formula	system	functional	remark	EA [eV]
Zn2ClBr3	sheet	PBE	-	3.55
SnO2	sheet	PBE	-	5.65
ZrPI	freestanding sheet, +3% biaxial strain in its plane	HSE06@PBE	doubtful	4.25
Sb3GaSe4Te2	freestanding sheet, +1% biaxial strain in its plane	HSE06@PBE	doubtful	4.54